crystal & symmetry & method & B$_{0}$ [GPa] \\
\hline
Zr2AgAl & P4/mmm & HSE06 & 108 \\
KCaClBr$_{2}$ & #63 & LDA & 28 \\
HfZrCr$_{2}$Mo$_{2}$ & #44 & PET-OMat-S (machine-learned potential) & 177 \\
RhPt$_{3}$ & #47 & r2SCAN & 276 \\